compound & space group & case & experiment & method & remark & result \\
\hline
TaHfS2Se2 & P3m1, No. 156 & Cl_S defect (next to 3 Hf), 1 in 8 & - & r²SCAN+D3(BJ) & - & average DOS within approximately ±0.4 eV of the Fermi level 0.408 states/eV per atom \\
Zr$_2$Ni$_2$P$_3$ (zirconium nickel phosphide) & P$\bar{1}$ & point defect Pt$_{\mathrm{Ni}}$ (site 1 of 2), 1 in 8 & - & BEEF-vdW & - & average DOS within approximately ±0.4 eV of the Fermi level 0.457 states/eV per atom \\
Ti$_3$Cu$_4$Si$_2$ (titanium copper silicide) & P$\bar{6}$2m & - & - & vdW-DF3-opt2 & doubtful: it includes the strain energy of another functional's geometry & enthalpy of formation -0.43 eV per atom \\
Rb$_5$H$_3$Cl$_2$ & C2/m & (0 1 0) facet, 4.3 Å film & - & HSE06 & doubtful: the cells may differ in a second way, such as a distortion that only some of them made, so their differences needn't come from the stated change & surface energy γ 0.15 J/m^2 \\
Nb2W & - & (001) film, about 10 Å thick, with Ta for the outermost Nb & - & LDA (VWN) & - & theoretical energy gap 0.00 eV \\
V-Cr compound V$_3$Cr$_5$ & Im$\bar{3}$m & - & - & PBEsol & - & average DOS within approximately ±0.4 eV of the Fermi level 0.773 states/eV per atom \\
InGa$_3$P$_3$As & Amm2 & point defect B$_{\mathrm{Ga}}$ (next to 1 As and 3 P), 1 in 12 & - & SevenNet-l3i5 (machine-learned potential) & - & substitution energy 1.46 eV \\
Pd$_5$S$_2$ (palladium sulfide) & C2/c & (0 0 1) facet, 8.0 Å film & - & PBEsol & - & average DOS within approximately ±0.2 eV of the Fermi level 0.500 states/eV per atom \\
TiMo3Se5Te3 & P1 & neutral Mo vacancy (site 1 of 3), 24-atom cell, from the pure elements & - & SevenNet-0 (machine-learned potential) & doubtful: it includes the strain energy of another functional's geometry & energy of formation 2.93 eV \\
Mg$_2$CdZn$_2$S$_5$ (magnesium cadmium zinc sulfide) & I$\bar{4}$m2 & (1 0 0) facet, 5.9 Å film & - & AM05 & - & theoretical smallest valence-to-conduction band gap at the same k-point 2.539 eV \\
Hf-Mn-Rh compound Hf$_5$MnRh$_4$ & P4/mmm & (1 0 1) facet, 9.4 Å film & - & LDA & doubtful & average DOS within approximately ±0.2 eV of the Fermi level 0.968 states/eV per atom \\
Ti4Mo3 & C2/m & (100) surface, 9.5 Å film & - & HSEsol & doubtful: it includes the strain energy of another functional's geometry & surface energy γ 2.89 J/m^2 \\
V-Cr compound VCr$_5$ & Cmmm & (0 1 0) facet, 12.0 Å film & - & LDA & - & average DOS within approximately ±0.2 eV of the Fermi level 0.810 states/eV per atom \\
HgZn2S3 & Imm2 & (100) surface, 7.8 Å film & - & r2SCAN & - & conduction band minimum below the vacuum level 4.11 eV \\
MgAg$_2$GeTe$_4$ & I$\bar{4}$2m & - & - & HSE06 & - & enthalpy of formation -0.37 eV per atom \\
SbGaO2Se & P4mm & - & - & r2SCAN & - & cell volume per atom 16.5 A^3/atom \\
Hf-Ni-Zn-Ga compound Hf$_2$Ni$_4$ZnGa & - & film with its surfaces parallel to the (10$\bar{1}$0) planes, about 10 Å thick, with Pt for the outermost Ni & - & LDA & - & work function φ 4.22 eV \\
Cu2Mn2Ga2Se5S & P1 & - & - & r2SCAN & not the ground state & maximum atom-resolved spin moment 4.329 μ_B \\
Ca$_4$PAsBr$_2$ & P2/m & point defect I$_{\mathrm{Br}}$ (site 2 of 2), 1 in 8 & - & HSE06 & - & theoretical largest gap near E$_F$ 2.246 eV; theoretical HOMO-LUMO gap 2.246 eV \\
In3Al2As4Sb & Imm2 & - & - & PET-OMAD-S (machine-learned potential) & - & enthalpy of formation -0.23 eV per atom \\
YAgSn$_2$S$_4$ (yttrium silver tin sulfide) & P2/m & - & - & r2SCAN & - & average nearest-neighbor distance around Sn (CN = 6) 2.908 angstrom \\
Nb2O5 & C2/m & - & Nb2O5 (phase not stated): band gap = 3.4 eV (approximate) & GW (G₀W₀@r²SCAN) & doubtful: a label or description may not fit the structure that was computed & theoretical largest gap near E$_F$ 4.353 eV; theoretical HOMO-LUMO gap 4.353 eV \\
Ru-Cu-Al compound RuCu$_2$Al$_6$ & P$\bar{3}$m1 & - & - & vdW-DF3-opt2 & doubtful: it includes the strain energy of another functional's geometry & enthalpy of formation -0.25 eV per atom \\
Y-In-Bi compound YInBi$_2$ & P4/mmm & (1 1 0) facet, 5.9 Å film & - & HSE06 & - & theoretical energy gap 0.00 eV \\
Ti-Co-Al compound Ti$_3$Co$_2$Al$_3$ & P$\bar{6}$2m & - & - & LDA & - & average DOS within approximately ±0.4 eV of the Fermi level 0.634 states/eV per atom \\
Y-Au-Ag compound Y$_6$AuAg$_5$ & P2/m & point defect La$_{\mathrm{Y}}$ (14-fold site), 1 in 12 & - & r²SCAN-L & doubtful: it includes the strain energy of another functional's geometry & substitution energy 0.20 eV \\
AgInSeO5 & C2/c & neutral O vacancy (3-fold site), 32-atom cell, from the pure elements & - & MACE-MPA-0 (machine-learned potential) & - & energy of formation 2.71 eV \\
Nb-Cr-Fe compound Nb$_2$Cr$_3$Fe & R$\bar{3}$m & point defect Sc$_{\mathrm{Nb}}$, 1 in 8 & - & SOGGA & doubtful: it includes the strain energy of another functional's geometry & substitution energy 0.23 eV \\
V9Se8 & P1 & - & - & HSE06 & - & theoretical energy gap 0.00 eV \\
WMo2Cr & P4/mmm & (110) surface, 6.5 Å film & - & PBEsol & - & surface energy γ 3.30 J/m^2 \\
W-Mo-Al compound WMo$_2$Al$_8$ & C2/m & (1 0 0) facet, 4.5 Å film & - & HSE06 & - & work function φ 3.98 eV \\
ordered InP$_{0.4}$Sb$_{0.6}$ & Immm & (0 1 0) facet, 11.5 Å film & - & SevenNet-l3i5 (machine-learned potential) & - & surface energy γ 0.16 J/m^2 \\